Computed values

Crystal, Space group, Theory, Elastic constant C44 [GPa], Poisson's ratio (Hill average), Longitudinal speed of sound in a polycrystal [km/s], Transverse speed of sound in a polycrystal [km/s], Elastic Debye temperature [K]
As4GeS8, F-43m, vdW-DF3-opt2, 11.47, 0.403, 3.962, 1.596, 190.8
Ni₂AgCo₇, P3m1, MACE-MPA-0 (machine-learned potential), 55.77, 0.309, 5.500, 2.890, 424.1
Ta₂TiSiC₄, R3m, SevenNet-l3i5 (machine-learned potential), 108.3, 0.308, 6.462, 3.406, 520.3
Sn₄PdNiOs₂Ta₄, I4̄, MACE-MPA-0 (machine-learned potential), 44.80, 0.376, 4.399, 1.960, 245.2
TaZnPd6, P-6m2, PET-OMat-S (machine-learned potential), 36.35, 0.369, 4.564, 2.082, 281.7
Ni₉PdFe₂, P4/mmm, MACE-MPA-0 (machine-learned potential), 125.8, 0.298, 6.056, 3.247, 478.3
Au₆CuPd, I4/mmm, EAM (force field), 52.12, 0.405, 3.476, 1.390, 185.7
InSnBi, I4mm, PET-OMat-S (machine-learned potential), 13.11, 0.435, 2.462, 0.832, 91.19
Co2CuAl4, I4/mmm, EAM (force field), 45.17, 0.344, 5.284, 2.578, 355.7
GaFe₅Si₂, I4/mmm, PET-OMat-S (machine-learned potential), 150.5, 0.262, 6.886, 3.912, 583.1
BaSrO2, P4/mmm, MACE-MPA-0 (machine-learned potential), 41.65, 0.254, 4.929, 2.832, 346.0
Pt₃La, Pm3̄m, DFT (PBEsol), 71.74, 0.341, 3.901, 1.915, 243.9
FeCo2Al4, I4/mmm, MACE-MPA-0 (machine-learned potential), 101.2, 0.245, 7.283, 4.233, 594.5
Ba3Au2Hg2Sb4, P-3m1, PET-OMAD-S (machine-learned potential), 13.29, 0.314, 2.880, 1.499, 159.6
Ba₅Sb₂OTe, P4/mmm, MACE-MPA-0 (machine-learned potential), 13.21, 0.265, 3.329, 1.882, 183.1
Al₂Mn₂Si, P3̄m1, MACE-MPA-0 (machine-learned potential), 71.68, 0.285, 6.524, 3.579, 488.1